When CrCs2ClBr5 (I4mm) (under biaxial strain of +2.4% in the (001) plane) is calculated with hybrid DFT (HSE06), the net moment is 0.22 μB/atom. When TlMg7 (P-6m2) is calculated with DFT (r2SCAN), the volume is 22.5 Å³/atom. We ran optB88-vdW on CFN (I4mm) (remark: doubtful) and found that its hole mass (harmonic mean over directions) is 3.729 m_e. We ran DFT (r2SCAN) on copper(II) sulfide (P63mc) and found that its density of states within about 0.2 eV of the Fermi level is 0.763 states/eV per atom, its mean Fermi velocity is 4.371 10⁵ m/s and its energy relative to the C2/m structure is -62.92 meV/atom. We ran rev-vdW-DF2 on NiRu3 (Pmm2) (under biaxial strain of -0.75% in the (001) plane) and found that its volume is 12.9 Å³/atom. When ordered MgS0.2Se0.2Te0.6 (R3m) is calculated with SCAN+rVV10, the computed band gap is 2.18 eV. We ran SevenNet-l3i5 (machine-learned potential) on Pd4CoFe5 (Cmmm) and found that its energy of formation is -0.10 eV/atom. We ran DFT-LDA on CoGe2 (C2/m) (+3% biaxial strain in the (001) plane) and found that its density of states within about 0.2 eV of the Fermi level is 0.578 states/eV per atom. We ran optB88-vdW on ordered Cs0.5Rb1.5PBr5 (Pmm2) (remark: doubtful) and found that its mean electron mass is 0.68 m_e. When WTa3B3 (R3m) is calculated with DFT (r2SCAN), the energy of formation is -0.45 eV/atom. When ZnAu6V (P4/mmm) is calculated with DFT-LDA, the net moment is 0.00 μB/atom. We ran hybrid DFT (HSE06) on indium germanate (Fd-3m) (uniaxially strained by +1.2% along [110]) and found that its density is 7.006 g/cm³, its mean distance to the nearest neighbour is 1.940 Å, its shortest distance from Ge to its first shell of neighbours is 1.867 Å, its longest distance from Ge to its first shell of neighbours is 1.905 Å and its mean transverse strain is -0.400 %.